Calculated properties

crystal; method; remark; result
tungsten carbide (10-10) (P-6m2) covered by calcium zirconate (010) (Pnma); r2SCAN+rVV10; "it rests on a soft mode; an idealized interface; this method failed its lab check"; "relaxed-ion inverse interface capacitance 1.4 m²/F; interface contribution to EOT (relaxed ions) 0.5 angstrom"
YNi2(110) (Fd-3m)/indium phosphide (110) (F-43m); r2SCAN+rVV10 with HSE06 band edges; this method failed a lab check: a barrier's change between two metals on one substrate; "Schottky barrier height for electrons 0.47 eV; Schottky barrier height for holes 0.91 eV"
interface between sodium and germanium(110); r2SCAN with HSE06 band edges; -; "Schottky barrier height for electrons 0.69 eV; Schottky barrier height for holes -0.03 eV"
interface between platinum and AlGaAs2(001); r2SCAN with HSE06 band edges; "this method failed a lab check: a barrier's change between two contacts on one III–V crystal; this method failed a lab check: a barrier's change between two nitrides or other such compounds on Si or Ge"; "Schottky barrier height for electrons 1.04 eV; Schottky barrier height for holes 0.70 eV"
interface between crystalline niobium carbide and hafnium oxide; r²SCAN; "a learned potential made the glass; this method failed its lab check"; EWF 4.048 eV
zirconia(111) (P21/c) covered by titanium aluminide (110) (P4/mmm); r2SCAN+rVV10; -; "d_min (film–substrate) 1.90 angstrom; interface dipole potential 0.40 eV"
iridium oxide (110) (P42/mnm)/barium zinc oxysulfide (010) (Cmcm); r2SCAN+rVV10 with HSE06 band edges; this method failed a lab check: a barrier's change between two metals on one substrate; "Schottky barrier height for electrons 1.88 eV; Schottky barrier height for holes 1.50 eV"
zinc oxide/Mg0.3125Zn0.6875O heterojunction, pseudomorphic on ZnO(10−10); HSE06 with spin–orbit coupling; this method failed a lab check: barrier for holes; band offset VBM(ZnO) − VBM(Mg0.3125Zn0.6875O) 0.304 eV